YbCsGeTe3 (Cmcm, orthorhombic) by r²SCAN+rVV10 → spontaneous magnetization 0.016 T, spin polarisation at the Fermi level -81 %
Ce4CBr2Cl3 (C2/m, monoclinic) by r²SCAN+U → spontaneous magnetization 0.025 T, spin polarisation at the Fermi level -19 %
SrFe(SeO4)2 (P-1) by r²SCAN+U → spontaneous magnetization 0.30 T
francium manganese bromide Fr3Mn2Br8 (R-3m, rhombohedral) by r²SCAN+U+rVV10 → spontaneous magnetization 0.21 T, spin polarisation at the Fermi level 100 %
Ni2Rh3Pt3 intermetallic (Pmmm, orthorhombic) by r2SCAN → spontaneous magnetization 0.44 T, spin polarisation at the Fermi level -34 %
lead manganese chloride PbMn5Cl12 (C2/m, monoclinic) by r²SCAN+U+rVV10 → spontaneous magnetization 0.13 T
barium silver nitride Ba6AgN (R-3, rhombohedral) by r2SCAN → spontaneous magnetization 0.005 T, spin polarisation at the Fermi level 74 %
CuPu3S6 (Cmc21) by r2SCAN → spontaneous magnetization 0.67 T, spin polarisation at the Fermi level 100 %
Fe14IrZn intermetallic (Cmmm, orthorhombic) by r2SCAN → spontaneous magnetization 2.30 T, spin polarisation at the Fermi level -41 %
Rb2PuBr4 (C2/m) by r²SCAN+rVV10 → spontaneous magnetization 0.28 T, spin polarisation at the Fermi level 100 %
actinium manganese platinum oxide AcMnPtO6 (P312, trigonal) by r2SCAN → spontaneous magnetization 0.19 T, spin polarisation at the Fermi level 100 %
strontium technetium manganese phosphide SrTcMnP2 (I-4m2, tetragonal) by r2SCAN → spontaneous magnetization 0.36 T, spin polarisation at the Fermi level -15 %
sodium thallium vanadium bromide Na3Tl3VBr8 (R-3m, rhombohedral) by r²SCAN+U+rVV10 → spontaneous magnetization 0.074 T
Sc12TiIn3 intermetallic (P4/mmm, tetragonal) by r2SCAN → spontaneous magnetization 0.10 T, spin polarisation at the Fermi level 73 %
europium protactinium oxide Eu4Pa3O12 (P1, triclinic) by r2SCAN → spontaneous magnetization 1.07 T, spin polarisation at the Fermi level 100 %
Na4LaNp3Se8 (R-3m) by r²SCAN+rVV10 → spontaneous magnetization 0.32 T